InAuCuSn in P3m1 was studied in PET-MAD-S 1.6 (machine-learned potential), where its bulk modulus equals 80 GPa.

C2 Si1 Ti1 in #156 was studied in PET-MAD-S 1.6 (machine-learned potential), where its bulk modulus equals 189 GPa.